crystal	symmetry	system	method	remark	result
α-Bi$_{2}$O$_{2}$(SeO$_{3}$)	-	interstitial hydrogen ($\mathrm{H_{i}}$)	HSE06	-	transition level above valence band (+1/-1) 3.03 eV; transition level below conduction band (+1/-1) 1.03 eV
(01-12) TlBe$_{2}$(BO$_{3}$)F$_{2}$ surface	#155	top layer F, then Be, from the bulk band edges	HSE06	-	electron affinity 1.2 eV
(010) NiRu$_{2}$Ga$_{3}$ surface	#65	top layer Ga, then Ru	r2SCAN	-	tensile surface stress averaged over directions 3.8 N/m
(301) TiPt$_{8}$ surface	#139	top layer TiPt$_{8}$, then TiPt$_{8}$	r2SCAN	-	tensile surface stress averaged over directions 4.3 N/m
(01-15) BaNi$_{2}$(PO$_{4}$)$_{2}$ surface	#148	top layer O, then O, from the bulk band edges	r2SCAN+U	-	electron affinity 3.4 eV
sodium hexachloroniobate(V) (NaNbCl$_{6}$)	#14	neutral chlorine vacancy ($\mathrm{V_{Cl}}$), Wyckoff position 4e at (0.11, 0.75, 0.0), Cl-rich limit	r2SCAN+rVV10	-	formation energy 2.4 eV
NaLaGa$_{4}$S$_{8}$	#70	sulfur vacancy ($\mathrm{V_{S}}$), 32h site at (0.0, 0.0, 0.58)	DD-RSH-CAM	further charges may be stable	transition level above valence band (+2/0) 2.21 eV; transition level below conduction band (+2/0) 1.62 eV; transition level above valence band (0/-1) 3.49 eV; transition level below conduction band (0/-1) 0.34 eV; transition level above valence band (-1/-2) 3.51 eV; transition level below conduction band (-1/-2) 0.33 eV
(100) Ca$_{2}$GeS$_{4}$ surface	#62	top layer Ca, then 2 S, from the bulk band edges	HSE06	-	ionization energy 7.3 eV
Er$_{2}$MgSe$_{4}$ spinel	-	calcium at the erbium position ($\mathrm{Ca_{Er}}$)	HSE06	further charges may be stable; 4f levels left out	transition level above valence band (0/-1) 0.09 eV; transition level below conduction band (0/-1) 2.10 eV
CH3NH3AsO2·H2O	P21	(101) surface, ending in H (out of HN) over O, half a plane of H, 2 H, O, 2 H, HN and C, from the bulk band edges	HSE06	-	electron affinity 0.0 eV
CuAl0.893B0.107Se2	I-42d	random alloy	r2SCAN	-	mixing energy 9.6 meV/atom; interaction parameter 0.400 eV per shared site; density 4.86 g/cm³; volume above Vegard's law 0.0 %
YB3O6	Ibam	N on O's site, site 16k at 0.15 0.4 0.15	HSE06	-	transition level above valence band (0/-1) 2.92 eV; transition level below conduction band (0/-1) 4.01 eV
(201) BaPd$_{2}$Se$_{4}$ surface	#11	top layer Se (out of BaPdSe), then 3 Se, BaPd (out of BaPdSe) and 2 Pd, from the bulk band edges	r2SCAN+rVV10	-	electron affinity 4.4 eV
RbBS$_{3}$	#14	nitrogen at the sulfur position ($\mathrm{N_{S}}$), 4e site (0.06, 0.7, 0.87)	r2SCAN with HSE06 band edges	-	transition level above valence band (+1/0) 0.47 eV; transition level below conduction band (+1/0) 3.00 eV; transition level above valence band (0/-1) 1.35 eV; transition level below conduction band (0/-1) 2.12 eV
MgBeO2	Pna21	(010) surface, ending in O over MgBe	r2SCAN	-	surface energy 1.3 J/m²
Zn$_{2}$TaN$_{3}$	#36	native tantalum interstitial ($\mathrm{Ta_{i}}$)	HSE06	further charges may be stable	transition level above valence band (+2/+1) 2.57 eV; transition level below conduction band (+2/+1) 0.92 eV